According to r²SCAN, CuSnSb(11-20) surface in P3m1, no. 156 (t_film = 4.0 Å) has an E_vac − EF of 5.02 eV.
At the GGA-PBEsol level, PdNi6(11-20) surface in R-3m, no. 166 (t_film = 6.3 Å) shows an E_vac − EF of 4.69 eV.